DFT results

[DFT-PBE] TiSnS₂Se₂ in Cm, No. 8, under uniaxial strain of -1.2% in the [100] direction: maximum first-shell S–neighbour separation r_max = 2.722 Å, average strain perpendicular to the loading direction = 0.319 %
[DFT-PBE] CdZnSSe in Pmm2, No. 25, ε_biax = +0.8% in the (001) plane: maximum first-shell S–neighbour separation r_max = 2.571 Å, out-of-plane strain normal to (001) = -1.002 %
[DFT-PBE] HfW₃S₄O₄ in Cmmm, No. 65, ε_biax = +0.75% in the (001) plane: maximum first-shell S–neighbour separation r_max = 2.478 Å, out-of-plane strain normal to (001) = -0.626 %
[PBE+D3(BJ)] NbWS₄ in Cm, No. 8, ε_biax = -1.2% in the (100) plane: maximum first-shell S–neighbour separation r_max = 2.453 Å, out-of-plane strain normal to (100) = 0.328 %
[DFT-PBE] Zn3S2Se in C222, -2.4% uniaxial strain along [010]: maximum first-shell S–neighbour separation r_max = 2.404 Å, average strain perpendicular to the loading direction = 0.674 %
[DFT (LDA)] Ti₂SeS in Pmm2, No. 25, ε_biax = +2.4% in the (010) plane: maximum first-shell S–neighbour separation r_max = 2.485 Å, out-of-plane strain normal to (010) = -1.627 %
[DFT-r2SCAN] WTiS₄ in Imma, No. 74: maximum first-shell S–neighbour separation r_max = 2.435 Å
[rev-vdW-DF2] Sn₄S₃Se₅ in Cm, No. 8, ε_biax = -3% in the (010) plane: maximum first-shell S–neighbour separation r_max = 2.649 Å, out-of-plane strain normal to (010) = 1.572 %
[rev-vdW-DF2] CrSBr in Pmmn, No. 59: maximum first-shell S–neighbour separation r_max = 2.393 Å
[PBE+D3(BJ)] HfZrS₂TeSe in Pm, No. 6, ε_biax = -1.2% in the (001) plane: maximum first-shell S–neighbour separation r_max = 2.561 Å, out-of-plane strain normal to (001) = 0.594 %
[PBE+D3(BJ)] In6Te2Se3S in Cm, -1.5% biaxial strain in the (010) plane: maximum first-shell S–neighbour separation r_max = 2.580 Å, out-of-plane strain normal to (010) = 0.830 %
[DFT-PBE] LiNbSO in Pmm2, No. 25, under uniaxial strain of -0.8% in the [100] direction: maximum first-shell S–neighbour separation r_max = 2.399 Å, average strain perpendicular to the loading direction = 0.178 %